First-principles data

| Crystal | Symmetry | Functional | Result |
|---|---|---|---|
| Li4Ni3Mn(PO4)4 | Pm, #6 | r2SCAN+U | mean net atomic charge of Li from Bader analysis 0.91 e; mean net atomic charge of Ni from Bader analysis 1.42 e; mean net atomic charge of Mn from Bader analysis 1.60 e; mean net atomic charge of P from Bader analysis 3.85 e; mean net atomic charge of O from Bader analysis -1.56 e |
| Cs2HfSeS2 | Cmcm | r2SCAN+rVV10 | mean net atomic charge of Cs from Bader analysis 0.81 e; mean net atomic charge of Hf from Bader analysis 2.12 e; mean net atomic charge of Se from Bader analysis -1.22 e; mean net atomic charge of S from Bader analysis -1.26 e |